formula; symmetry; system; theory; electron affinity [eV]
InGa4As3Sb2; Cm; (010) surface, 8.4 Å film; DFT (PBEsol); 3.99